Compound; Space group; System; Method; Remark; Result; expt.
ordered Hf₀.₅Zr₀.₅SeTe; P3m1; neutral interstitial hydrogen atom (Hᵢ), supercell size: 24 atoms; LDA; -; DOS within ~0.4 eV of E_F 0.282 states/eV per atom; -
(112̄0)-oriented S1 Ti1 surface; P6̄m2; 11.2 Å thick; PBE; -; calculated bandgap 0.00 eV; -
(110)-oriented ordered Rb₀.₅K₀.₅Cl surface; P4/mmm; 9.4 Å thick; LDA; -; electron affinity χ 1.45 eV; -
γ-GaSe; -; two-dimensional crystal, 2-layer; r2SCAN+rVV10; -; electron affinity χ 3.82 eV; GaSe (phase not stated): electron affinity 3.35 eV
(010)-oriented marcasite-type RuSb₂ surface; -; 6.7 Å thick; PBEsol; -; specific surface energy 1.28 J/m²; -
ordered W₀.₅Mo₀.₅O₃; P4/n; -; PBEsol; -; "a 5.210 Å; length of lattice vector c 7.941 Å"; -
Hf5ZrC2N4; Cmmm; -; PBE; -; mixing enthalpy with respect to I4/mmm Zr₃CN₂ and I4/mmm Hf₃CN₂ 5.918 meV/atom; -
N1 Ru1 W1; P4/nmm; neutral tungsten vacancy (VW), 24-atom cell, chemical potentials of the pure elements; MACE-MPA-0 (machine-learned potential); -; ΔE_f 0.42 eV; -
(112̄0)-oriented ordered Ga₀.₅Al₀.₅Sb surface; P3m1; 6.6 Å thick; PBE; -; "mean distance to the closest neighbouring atom 2.676 Å; separation of the film's two opposite outermost atomic planes 4.882 Å; minimum interatomic distance 2.656 Å"; -
(101̄0)-oriented ε-TaN surface; P6̄2m; 7.5 Å thick; PBE; -; specific surface energy 2.67 J/m²; -
LiC; Immm; Ga substituting for C, 1 in 16; PBEsol; doubtful; ⟨d_NN⟩ at the dopant site 1.785 Å; -
(110)-oriented Fe2 Ti1 V1 surface; P4/mmm; 6.1 Å thick; PBEsol; -; calculated bandgap 0.00 eV; -
HgZnO2; Cmmm; (110) surface, 12.2 Å film; PBE; -; specific surface energy 0.23 J/m²; -
As2 C1 Ca3 V1; P6̄m2; neutral arsenic vacancy (Vac(As)), supercell size: 28 atoms; PBE; -; "average outward displacement of the defect's nearest neighbors 0.049 Å; greatest distance moved by any host atom 0.168 Å"; -
(112̄0)-oriented alpha-GeTe surface; -; 12.5 Å thick; HSE06@PBE; -; electron affinity χ 3.82 eV; GeTe (R3m): electron affinity 4.2 eV (2e+20 carriers per cm³, from Al-Al2O3-GeTe junction, tunnelling)
HfSc3N4; Pm-3m; -; PBE; -; a 4.513 Å; -
I6 K2 Re1; Fm3̄m; -; HSE06; -; net magnetic moment μ 0.33 μB/atom; -
Co1 Ni1 Pt1 Si6; Imm2; -; WC; -; DOS within ~0.4 eV of E_F 0.174 states/eV per atom; -
NaPt3B; P6/mmm; neutral H interstitial, 30-atom cell, from the pure elements; WC; doubtful: it includes the strain energy of another functional's geometry; ΔE_f -0.12 eV; -
Al1 In1 O3; R3c; neutral interstitial fluorine atom (Fᵢ), supercell size: 40 atoms; LDA; -; "net spin magnetization integrated over the cell 0.994 Bohr magnetons; maximum local spin moment 0.156 Bohr magnetons"; -
ordered Hf₀.₅Zr₀.₅O₂; Pmmn; -; PBEsol; -; "calculated largest E_g near the Fermi energy 4.140 eV; calculated gap between the highest occupied and lowest unoccupied levels 4.140 eV"; -
(112̄0)-oriented ordered In₀.₅Ga₀.₅Sb surface; P3m1; 8.9 Å thick; PBEsol; -; E_vac − E_VBM 4.80 eV; -
(010)-oriented ordered SnS₀.₅Te₀.₅ surface; Cm; 8.5 Å thick; PBE; doubtful: it includes the strain energy of another functional's geometry; specific surface energy 0.14 J/m²; -
(100)-oriented B31 NiSi surface; -; 5.1 Å thick; PBE; -; work function φ 4.80 eV; NiSi (Pnma): work function 4.84 eV
(112̄0)-oriented As2 Na1 Sn2 surface; R3̄m; 8.1 Å thick; r2SCAN+SOC; doubtful: it includes the strain energy of another functional's geometry; specific surface energy 0.64 J/m²; -
Li3LaCSe; Cm; As substituting for Se, 1 in 4; HSE06; doubtful; "net spin magnetization integrated over the cell 0.251 Bohr magnetons; maximum local spin moment 0.077 Bohr magnetons"; -
Al2In2PAs3; Amm2; -; PW91; -; formation enthalpy -0.39 eV per atom; -
Hf2 Se6 Zr1; C2/m; -; HSE06@PBE; -; "calculated largest E_g near the Fermi energy 1.243 eV; calculated gap between the highest occupied and lowest unoccupied levels 1.243 eV"; -
Al3 As3 In3 P1 Sb2; P31m; -; SevenNet-0 (machine-learned potential); -; cell volume per atom 28.0 Å3/atom; -
ordered Hf₂TiSi₀.₅Ge₀.₅O₈; P4̄m2; neutral oxygen vacancy (VO) (site 2 of 4), supercell size: 24 atoms; PBE0; -; "calculated largest E_g near the Fermi energy 3.427 eV; calculated gap between the highest occupied and lowest unoccupied levels 2.870 eV"; -
Al1 N1; -; neutral nitrogen self-interstitial (Nᵢ), supercell size: 36 atoms; PBE+D3(BJ); -; "net spin magnetization integrated over the cell 1 Bohr magnetons; maximum local spin moment 0.388 Bohr magnetons"; -
BiSbS2I2; Pmc21; -; PBE+D3(BJ); -; "a 4.105 Å; b-axis length 10.15 Å; length of lattice vector c 8.449 Å; ρ_calc 6.120 g/cm^3; mean distance to the closest neighbouring atom 2.766 Å; avg. interlayer spacing 10.15 Å"; -